- niobium phosphide (NbP) [I41md, No. 109], (100) slab, 6.7 Å thick film: PET-OMat-S+D3(BJ) (machine-learned potential) surface energy per unit area 3.27 J/m2
- Al2Cu [C2/m], (100) surface, 6.7 Å film: r²SCAN electronic DOS in a window of about ±0.2 eV centered on the Fermi energy 0.497 states/eV per atom
- BC15, sheet, close pair: GGA-PBEsol (remark: doubtful: the k-mesh, or the interpolation on it, may be too coarse) pair binding energy (negative = bound) 0.852 eV
- A15 trichromium silicide, As dopant on a Si site, dopant: As, 25%: PW91 electronic DOS in a window of about ±0.4 eV centered on the Fermi energy 0.750 states/eV per atom
- yttrium indium oxide (Y5In3O12) [P1, No. 1]: MACE-MPA-0 (machine-learned potential) polycrystalline shear wave velocity 3.092 km/s, Debye temperature from elastic constants 430.3 K
- InGaPSb [P3m1], (11-20) surface, 4.3 Å film: SevenNet-l3i5 (machine-learned potential) surface energy per unit area 0.23 J/m2
- (110)-oriented rutile-type zinc fluoride surface, 10.2 Å thick film: GGA-PBE CBM depth below vacuum 5.10 eV
- SnSb2Te4, Bi dopant on a Sb site in a sheet, 1/8 substitution: GGA-PBEsol CBM depth below vacuum 4.31 eV
- InGa2Te3, sheet: GGA-PBE IP 5.30 eV
- gallium aluminum phosphide (GaAlP2) [R3m, No. 160], (11-20) slab, 3.9 Å thick film: GGA-PBE IP 5.82 eV
- Sc3In2N5 [C2/m], (100) surface, 9.2 Å film: GGA-PBE (remark: doubtful: it includes the strain energy of another functional's geometry) surface energy per unit area 2.20 J/m2
- GeS2O6 [P21/c, No. 14]: SevenNet-l3i5 (machine-learned potential) formation enthalpy -1.19 eV per atom